Simulation summary

We ran LDA on r²SCAN+rVV10 geometries on a free-standing (101) slab of tetragonal (P42/nmc) HfO2 with 6 cation layers (indexed on a 3.6 × 3.6 × 5.2 Å cell, bare, doped with 1 La for Hf and 1 F for O per 45 Å² cell, dopants in the middle layers) (remark: not checked against measurements; the doped film is only metastable) and found that its solution energy (taking up hexagonal La2O3 and HF and giving off monoclinic HfO2 and H2O) is -0.788 eV per La and its unsigned change in vacuum-level step relative to the undoped film is 0.26 eV.